an independent-particle absorption spectrum (r2SCAN, shifted to HSE06's gap) predicts that Ba2HfSnO6 in Fm-3m has a Δn(589 nm) of 0.000, a real refractive index (589 nm) of 2.02 and a calculated blueshift of the optical absorption onset from the electronic band gap of 0.38 eV.